| compound | method | remark | point-defect segregation energy from bulk MoSi2 (negative if exothermic) [eV] |
|---|---|---|---|
| diffusion of the pair of substitutional Cu and a vacancy on Si sites along the (211) twin boundary in C11b MoSi2 | GGA-PBEsol | not checked against measurements | -1.75 |